With r²SCAN, we obtain for tetragonal perovskite KNbO3 a lattice constant of the cubic crystal in r2SCAN of 3.996 Å, a lowest polar frequency in r2SCAN of -214 cm⁻¹, negative if imaginary, a depth of the deepest polar well in r2SCAN of 43.6 meV per formula unit, a polarisation at the well's bottom in r2SCAN of 50.8 μC/cm² and a polar mode's effective charge in r2SCAN of 11.86 e.